Computed values

silver tantalum nitride Ag<sub>13</sub>Ta<sub>12</sub>N<sub>11</sub> (P-6m2), (0001) facet by PET-MAD => non-dissociative H<sub>2</sub>O adsorption energy for structures optimised and evaluated with a machine-learning interatomic potential -0.26 eV